Within r²SCAN, tetragonal Sr3Be4N4Te (space group I4/mcm, #140) is found to have a mass density of 4.41 g/cm³, a decomposition energy (negative if stable) of 28 meV atom⁻¹ and a cohesive energy of 4.83 eV per atom. As measured, Mg2V2O7 (P-1) has a density of 3.1 g/cm³ (triclinic, observed density). Mg2V2O7 (space group P-1) was studied in r²SCAN, where its mass density equals 3.29 g/cm³, its decomposition energy (negative if stable) equals 9 meV atom⁻¹ and its cohesive energy equals 5.74 eV per atom.